Simulation summary

Ru(dmpd)2 adsorbed on Ru(10-15) precovered with 11.8 H per nm², 1.69 nm² cell, dmpd: 2,4-dimethylpentadienyl | rev-vdW-DF2 (remark: an adsorbed state may be short-lived) | shortest bond from adsorbate Ru to surface Ru 2.78 Å | shortest bond from adsorbate C to surface Ru 2.14 Å | shortest bond from adsorbate H to surface Ru 1.91 Å | longest Ru-C bond length within the adsorbate 2.28 Å | longest C-C bond length within the adsorbate 1.52 Å | C-H bond length within the adsorbate 1.23 Å